[r2SCAN meta-GGA] TiPtSr₂O₆ [P2₁/c]: electron density of states mass = 2.6 m_e, effective density of conduction states at 300 K = 1.1e+20 per cm³, distance to the next conduction band = 0.00 eV, hole mass = 2.7 m_e, hole density of states mass = 8.3 m_e, effective density of valence states at 300 K = 6e+20 per cm³
[r²SCAN+rVV10] vanadium pentafluoride [Pnma]: distance to the next valence band = 0.00 eV